Simulation summary

r2SCAN+SOC gives a neutral Zn vacancy (site 3 of 3) in La2Zn4Ga3Sn (space group P-4m2) (30-atom cell) a density of states N(E) averaged over approximately EF ± 0.4 eV of 0.302 states/eV per atom.
PBEsol+SOC gives cubic hafnium uranium nitride (HfU₃N₄) (space group No. 221) a density of states N(E) averaged over approximately EF ± 0.4 eV of 1.473 states/eV per atom, a maximum site-projected spin moment of 0.770 μB, a largest single-atom μ_orb (magnitude) of 0.780 μB and an enthalpy of mixing ΔH_mix from the Fm3̄m end members UN and HfN of -3.703 meV/atom.
r2SCAN gives Sn at the Ga position (Sn_Ga) in tetragonal calcium indium gallium nitride (Ca₂InGaN₂) (space group No. 99) (1/4 substitution) (remark: doubtful) a density of states N(E) averaged over approximately EF ± 0.4 eV of 0.101 states/eV per atom.
SOGGA gives monoclinic zirconium titanium telluride (ZrTiTe₃) (space group No. 11) a density of states N(E) averaged over approximately EF ± 0.4 eV of 0.670 states/eV per atom.
LDA predicts that In at the Fe position (In_Fe) in CsCl-type CoFe (1/16 substitution) has a density of states N(E) averaged over approximately EF ± 0.4 eV of 1.016 states/eV per atom, a spin polarization ratio near the Fermi energy of -64.28 %, a M_tot per cell of 65.56 μB and a maximum site-projected spin moment of 2.592 μB.
PBEsol predicts that a neutral native O interstitial (Oᵢ) in trigonal strontium rhodium cobalt oxide (SrRhCoO₆) (space group No. 149) (27 atoms per supercell) has a density of states N(E) averaged over approximately EF ± 0.4 eV of 0.676 states/eV per atom, a spin polarization ratio near the Fermi energy of -6.90 %, a M_tot per cell of 5.893 μB and a maximum site-projected spin moment of 0.821 μB.
HSE06 predicts that Bi at the Sb position (Bi_Sb) in hexagonal La₃CSb (space group No. 194) (1/6 substitution) has a density of states N(E) averaged over approximately EF ± 0.4 eV of 0.705 states/eV per atom.
r2SCAN gives hexagonal indium gold antimonide (InAu₂Sb) (space group No. 187) a density of states N(E) averaged over approximately EF ± 0.4 eV of 0.341 states/eV per atom.
PBEsol gives Zn at the Cu position (Zn_Cu) in tetragonal TiCuAl intermetallic (space group No. 107) (1/9 substitution) a density of states N(E) averaged over approximately EF ± 0.4 eV of 0.675 states/eV per atom.
r2SCAN predicts that HfIrCoAl (space group F-43m) has a density of states N(E) averaged over approximately EF ± 0.4 eV of 0.250 states/eV per atom, a spin polarization ratio near the Fermi energy of 95.40 % and a maximum site-projected spin moment of 1.283 μB.
HSE06 gives triclinic MoW₈Ir₃Pt₃Al₉ (space group No. 1) (remark: doubtful: the cell isn't fully relaxed) a density of states N(E) averaged over approximately EF ± 0.4 eV of 0.493 states/eV per atom and an enthalpy of mixing ΔH_mix from the P3 end members Mo₃IrPtAl₃ and W₃IrPtAl₃ of 0.768 meV/atom.
PBEsol predicts that Mg at the In position (Mg_In) in rocksalt InN (Mg doping level: 6.25%) has a density of states N(E) averaged over approximately EF ± 0.4 eV of 0.351 states/eV per atom.